DFT results

crystal & space group & theory & bulk modulus [GPa] \\
\hline
PtAsP & P2$_{1}$3 & r²SCAN & 171 \\
Tm$_{2}$Hf$_{2}$O$_{7}$ (thulium hafnate) & Ama2 & r²SCAN & 171 \\
WMnIr$_{2}$ & P4/mmm & r²SCAN & 263 \\
Ni$_{2}$SnSb & Pmma & r2SCAN+rVV10 & 133 \\
InZr$_{2}$N$_{2}$ & P4/nmm & r²SCAN & 127 \\
CdIn$_{2}$Se$_{3}$S & R$\bar{3}$m & r2SCAN+rVV10 & 66 \\
Ga7Se10 & C2 & r2SCAN+rVV10 & 23 \\
Mn$_{6}$GeSi & P4/mmm & r²SCAN & 139 \\
Sc17Zr18Re & P312 & PBEsol & 80 \\
CsKLi$_{2}$Mn$_{4}$As$_{4}$ & P4mm & r²SCAN & 23 \\
InHf29N40 & Cm & r²SCAN & 204 \\
Zr13Nb3N16 & Pm-3m & PBEsol & 279 \\
Rb$_{3}$SbTe$_{4}$ & I$\bar{4}$3m & r2SCAN+rVV10 & 13 \\
BPO$_{4}$NH$_{3}$ & P1 & r2SCAN+D4 & 43 \\
NaBa3PS3Br4 & P63 & r2SCAN+rVV10 & 23 \\
Ba$_{2}$Sc$_{8}$Ir$_{5}$Al$_{3}$ & I4/mmm & PBEsol & 35 \\
Ta$_{3}$W$_{4}$C$_{2}$ & I4/mmm & r²SCAN & 293 \\
Ag$_{2}$In$_{2}$SeS$_{3}$ & C2 & r2SCAN+rVV10 & 58 \\
Co$_{3}$GeAs$_{2}$ & P$\bar{6}$2m & r²SCAN & 147 \\
Zr2Cd3 & I4/mmm & PBEsol & 85 \\
MgPt$_{5}$Si & P4/mmm & r²SCAN & 207 \\
monazite-type lanthanum orthoarsenate & - & r²SCAN & 106 \\
Ti$_{15}$Sn$_{4}$TcO$_{40}$ & P$\bar{1}$ & r²SCAN & 200 \\
Ta29AsN50 & Amm2 & r²SCAN & 252 \\
YAlH$_{6}$ & R$\bar{3}$m & r²SCAN & 77 \\
Co$_{4}$(HPO$_{2}$Cl)(H$_{2}$PO$_{2}$)$_{3}$Cl$_{4}$·4H$_{2}$O & P1 & r2SCAN+U+rVV10 & 17 \\
CdInPTe & R3m & r2SCAN+rVV10 & 54 \\
CuSc$_{2}$Hf$_{2}$N$_{5}$ & R$\bar{3}$m & r²SCAN & 209 \\
LuO(OH) (lutetium oxide hydroxide) & Pnma & r²SCAN & 40 \\
Ni4O3 & P2/m & r²SCAN & 186 \\
Sr$_{8}$Fe$_{7}$WO$_{24}$ & Pm$\bar{3}$m & r2SCAN+U & 168 \\
Co$_{2}$Ir$_{3}$ & R$\bar{3}$m & r²SCAN & 301 \\